DFT results

When a neutral gold-on-nickel antisite in intermetallic Ni2AuAgSn4 in No. 12 (32-atom cell) is calculated with HSE06, the density of states within about 0.4 eV of the Fermi level is 0.307 states/eV per atom.